Q: What does r2SCAN+SOC give for half-Heusler LiInGe (remark: The undoped crystal's own electrons and holes change the coefficient by 10 μV/K or more up to 10¹⁸ per cm³ at 300 K, up to 10¹⁹ at 600 K and up to 10²⁰ at 900 K, and the second set's often at heavier doping and lower temperature too. Those values, of which some even have their sign reversed, hang on the gap, and on giving electrons and holes the same relaxation time. r2SCAN can close a real gap)?
A: The undoped Seebeck coefficient at 300 K is -57 μV/K, the undoped Seebeck coefficient at 600 K is -78 μV/K and the undoped Seebeck coefficient at 900 K is -60 μV/K.

Task: estimate the HSE06+SOC result for BaLaCuTeSe2 (space group Cmcm).
Answer: undoped Seebeck coefficient at 900 K -225 μV/K